According to hybrid DFT (HSE06), the (10-10) surface plane of yttrium silver selenide YAgSe2 in P-3m1 (film 13.9 angstroms in thickness) has an E_vac − E_VBM of 5.74 eV.
At the DFT (r2SCAN) level, the Ba2NF (10-10) surface in R-3m (film 3.4 angstroms in thickness) shows an E_vac − E_VBM of 1.45 eV.
According to hybrid DFT (HSE06), the (11-20) surface plane of yttrium indium selenide YInSe3 in R3c (film 10.6 angstroms in thickness) has an E_vac − E_VBM of 6.57 eV.
At the DFT (PBEsol) level, the Ga2Al2NP3 (11-20) surface in P3m1 (film 9.2 angstroms in thickness) shows an E_vac − E_VBM of 5.39 eV.
According to BLYP+D3, the LiLa2O3H (010) surface in Immm (film 9.3 angstroms in thickness) has an E_vac − E_VBM of 3.37 eV.
According to HSEsol, the (0001) surface plane of Sn2Se3 (tin sesquiselenide) in R-3c (film 13.0 angstroms in thickness) (remark: doubtful: this k-mesh is coarse for a metal) has an E_vac − E_VBM of 5.23 eV.
At the rVV10 level, a two-dimensional (2D) nanosheet of Ge2PtSe2Te2 in C2/m (layer count 2) shows an E_vac − E_VBM of 5.35 eV.
At the r²SCAN+D3(BJ) level, a two-dimensional (2D) nanosheet of HfSSe in Cm (number of layers: 1) shows an E_vac − E_VBM of 6.15 eV.
At the DFT (PBEsol) level, the (001) surface plane of barium tin oxide BaSn2O3 in Imma (film 15.4 angstroms in thickness) shows an E_vac − E_VBM of 4.23 eV.
According to hybrid DFT (HSE06), the In4GaP4As (100) surface in I-4m2 (film 4.1 angstroms in thickness) has an E_vac − E_VBM of 5.58 eV.
At the DFT (r2SCAN) level, the (010) surface plane of iron bismuth hafnium oxide FeBi2HfO6 in P2_1/c (film 6.0 angstroms in thickness) shows an E_vac − E_VBM of 4.07 eV.
At the r²SCAN+D3(BJ) level, a two-dimensional (2D) nanosheet of InSbSe in Pm (layer count 2) (remark: doubtful) shows an E_vac − E_VBM of 4.83 eV.